Calculated properties

PBE predicts that Ni₂Se₂Tl (space group I4/mmm) has a density of 7.73 g/cm³, an energy above competing phases of 42 meV/atom, a cohesive energy of 3.62 eV/atom and a states at Fermi level of 0.97 per eV per atom.
r2SCAN+rVV10 predicts that ordered AuI₀.₅Cl₀.₅ (space group Cmme) has a density of 8.18 g/cm³ and a cohesive energy of 2.76 eV/atom.
r2SCAN predicts that F₅MgRh (space group C2/c) has a density of 4.33 g/cm³ and a cohesive energy of 4.23 eV/atom.
r2SCAN+rVV10 gives alpha-NbO₅P a density of 4.10 g/cm³ and a cohesive energy of 6.24 eV/atom.
r2SCAN gives AlO₄Ta (space group C2/m) a density of 6.41 g/cm³, an energy above competing phases of 7 meV/atom and a cohesive energy of 7.02 eV/atom. Experimentally, AlO4Ta (alumotantite, Pbcn) has a density of 7.47 g/cm³.
r2SCAN predicts that CCsNaO₃ (space group C222₁) has a density of 3.46 g/cm³, an energy above competing phases of 50 meV/atom and a cohesive energy of 4.81 eV/atom.
r2SCAN gives Al₄Ca (space group I4/mmm) a density of 2.34 g/cm³, an energy above competing phases of 1 meV/atom, a cohesive energy of 3.51 eV/atom and a states at Fermi level of 0.28 per eV per atom. When Al4Ca (phase not stated) is measured, the density is 2.33 g/cm³ (X-ray density).
r2SCAN+rVV10 predicts that HO₂Rh (space group R3̄m) has a density of 6.22 g/cm³, an energy above competing phases of 65 meV/atom and a cohesive energy of 4.46 eV/atom.
r2SCAN+rVV10 gives Na2PdCl4 (space group P21/c) a density of 3.13 g/cm³, an energy above competing phases of 32 meV/atom and a cohesive energy of 3.21 eV/atom.
r2SCAN gives GaLaZn (space group P6₃mc) a density of 6.56 g/cm³, an energy above competing phases of -19 meV/atom, a cohesive energy of 3.37 eV/atom and a states at Fermi level of 0.08 per eV per atom.
r2SCAN predicts that Cu2Al2HTe4 (space group P1) has a density of 4.97 g/cm³, a cohesive energy of 3.15 eV/atom and a states at Fermi level of 0.33 per eV per atom.
r2SCAN+rVV10 predicts that K3Cu3Nb2Se8 (space group C2/c) has a density of 4.36 g/cm³, an energy above competing phases of -2 meV/atom and a cohesive energy of 4.11 eV/atom.
PBE predicts that TaZnB4 (space group P6/mmm) has a density of 8.46 g/cm³, an energy above competing phases of 148 meV/atom, a cohesive energy of 5.89 eV/atom and a states at Fermi level of 0.31 per eV per atom.
r2SCAN+rVV10 gives PdTa2Se6 (space group C2/m) a density of 7.79 g/cm³, an energy above competing phases of -14 meV/atom, a cohesive energy of 4.93 eV/atom and a states at Fermi level of 0.14 per eV per atom.
r2SCAN predicts that Al₄LiNO₆Sr (space group P31c) has a density of 3.42 g/cm³ and a cohesive energy of 5.93 eV/atom.
optB86b-vdW gives I₂La₃PtTe (space group R3m) a density of 6.82 g/cm³, an energy above competing phases of 22 meV/atom and a states at Fermi level of 0.83 per eV per atom.
r2SCAN predicts that AgBaMgNa (space group P4/nmm) has a density of 3.60 g/cm³, a cohesive energy of 2.08 eV/atom and a states at Fermi level of 0.485 per eV per atom.
r2SCAN predicts that BCo (space group P6₃/mmc) has a density of 7.24 g/cm³, an energy above competing phases of 115 meV/atom, a cohesive energy of 5.63 eV/atom and a states at Fermi level of 0.19 per eV per atom. Experiment gives BCo (orthorhombic, Pnma) a density of 7.25 g/cm³.
r2SCAN predicts that Rh2VSn (space group Fm-3m) has a density of 10.11 g/cm³, an energy above competing phases of 48 meV/atom, a cohesive energy of 5.14 eV/atom and a states at Fermi level of 0.40 per eV per atom.
r2SCAN+rVV10 predicts that Ba5Te2O11 (space group C2/m) has a density of 6.33 g/cm³, an energy above competing phases of 21 meV/atom and a cohesive energy of 5.11 eV/atom.
r2SCAN predicts that CuF₆Ta (space group P312) has a density of 5.45 g/cm³, an energy above competing phases of 60 meV/atom and a cohesive energy of 5.04 eV/atom.
r2SCAN predicts that NiRh₂Sb₃Te₃ (space group P2₁/c) has a density of 8.17 g/cm³, an energy above competing phases of 32 meV/atom, a cohesive energy of 3.75 eV/atom and a states at Fermi level of 0.40 per eV per atom.
r2SCAN+rVV10 gives AlFO₄Sr₃ (space group I4/mcm) a density of 4.93 g/cm³, an energy above competing phases of -43 meV/atom and a cohesive energy of 5.85 eV/atom.
r2SCAN+rVV10 predicts that LuTe₂Tl (space group P3̄m1) has a density of 7.87 g/cm³, an energy above competing phases of 24 meV/atom and a cohesive energy of 4.12 eV/atom. Experimentally, LuTe2Tl (α-NaFeO2 type, R-3m) has a density of 7.73 g/cm³ (X-ray density).
r2SCAN gives hexagonal CuS a density of 4.73 g/cm³, an energy above competing phases of 8 meV/atom, a cohesive energy of 3.71 eV/atom and a states at Fermi level of 0.28 per eV per atom. Measurements on it find a density of 4.671 g/cm³ (covellite, synthetic) and a cohesive energy of 670.2 kJ/mol (standard enthalpy of atomisation at 298 K).
r2SCAN predicts that ZrNiSiAs (space group P4/nmm) has a density of 6.73 g/cm³, an energy above competing phases of 153 meV/atom, a cohesive energy of 5.22 eV/atom and a states at Fermi level of 0.55 per eV per atom.
r2SCAN gives ClOSc (space group Pmmn) a density of 2.78 g/cm³, an energy above competing phases of -42 meV/atom and a cohesive energy of 5.99 eV/atom.
PBE predicts that Cu₅Pd (space group F4̄3m) has a density of 9.09 g/cm³, an energy above competing phases of 111 meV/atom, a cohesive energy of 3.51 eV/atom and a states at Fermi level of 0.44 per eV per atom.
r2SCAN gives Au₅MgMnZn₃ (space group R3m) a density of 12.22 g/cm³, an energy above competing phases of 23 meV/atom, a cohesive energy of 2.96 eV/atom and a states at Fermi level of 0.27 per eV per atom.
PBE gives BaCaPt (space group F4̄3m) a density of 6.08 g/cm³, a cohesive energy of 3.72 eV/atom and a states at Fermi level of 0.09 per eV per atom.
r2SCAN gives CsPd5Pb3 (space group P4/mmm) a density of 9.79 g/cm³, an energy above competing phases of 15 meV/atom, a cohesive energy of 3.61 eV/atom and a states at Fermi level of 0.20 per eV per atom.
r2SCAN+rVV10 predicts that InCl (space group P63/mmc) has a density of 3.22 g/cm³, an energy above competing phases of 188 meV/atom and a cohesive energy of 2.80 eV/atom. In the lab, InCl (P213) shows a density of 4.19 g/cm³ (yellow form) and a cohesive energy of 2.95 eV per atom.